InOBr (indium oxide bromide) (Pmmn, No. 59) was studied in r²SCAN+rVV10, where its hole DOS mass mdh equals 5.1 m₀, its Nv at 300 K equals 2.9e+20 cm⁻³ and its valence-band separation Ev1 − Ev2 equals 0.00 eV. BaSr2Pt7B2 (R-3m, No. 166) was studied in r2SCAN, where its Im ε_inter at ħω = 3 eV equals 9.6 and its Im ε_inter at ħω = 5 eV equals 6.4. SrMgAu2 (Pnma, No. 62) was studied in r2SCAN, where its Drude plasma frequency equals 3.65 eV, its root-mean-square Fermi velocity equals 5.36 ×10⁵ m/s, its ρλ equals 21.4 ×10⁻¹⁶ Ω m², its ħω_p,min equals 3.13 eV, its Drude plasma energy (maximum over directions) equals 4.22 eV and its ρ × λ (best axis) equals 16.3 ×10⁻¹⁶ Ω m². Ba3GeO (Pm-3m) was studied in r²SCAN+rVV10, where its bulk modulus K equals 44 GPa. Within HSE06, Sc3Zr3TaN8 (R-3m, No. 166) is found to have a theoretical band gap Eg of 0.00 eV. La4RuPd2 (C2/m, No. 12) was studied in r2SCAN, where its C11 equals 59.0 GPa, its C12 equals 46.1 GPa, its C13 equals 38.2 GPa, its C22 equals 81.0 GPa, its C23 equals 32.9 GPa and its C33 equals 84.3 GPa. AgNO3 (lunar caustic) (R3m, No. 160) was studied in r²SCAN shifted to the HSE06 gap, where its optical absorption edge at 1 μm⁻¹ (direct transitions only) equals 4.17 eV, its theoretical absorption onset relative to the band gap equals 0.68 eV, its optical absorption edge at 10 μm⁻¹ (direct transitions only) equals 4.58 eV, its α_dir(589 nm) equals 0.00 per μm and its limiting efficiency of a 0.5-micrometre-thick solar cell based on the direct absorption spectrum equals 0.0 %. ScIn4Cl7 (C2/m, No. 12) was studied in r²SCAN+rVV10 shifted to the HSE06 gap, where its zero-frequency electronic refractive index equals 2.15, its high-frequency dielectric constant equals 4.60, its index of refraction at 589 nm equals 2.29, its birefringence Δn at long wavelengths equals 0.141, its birefringence at a wavelength of 589 nm equals 0.211 and its optical absorption edge at 1 μm⁻¹ (direct transitions only) equals 2.61 eV. Y2Mg3Zn2 (C2/m, No. 12) was studied in r2SCAN, where its Re(ε) at 633 nm equals -8.2 and its imaginary part of the relative permittivity at 633 nm equals 12. Within HSE06, RbNaY2Cl8 (P2/m) is found to have a theoretical direct band gap of 5.56 eV and a theoretical electronic band gap Eg with SOC included of 5.54 eV. 99Ru Mössbauer spectroscopy of FeRu5Al4 (P4/mmm, No. 123) was studied in r2SCAN, where its average isomer shift relative to Ru metal equals -0.33 mm/s. Within r2SCAN, La4RuSb (P21/m, No. 11) is found to have a mean net atomic charge of La from Bader analysis of 0.97 e, a mean net atomic charge of Ru from Bader analysis of -2.08 e and a mean net atomic charge of Sb from Bader analysis of -1.79 e.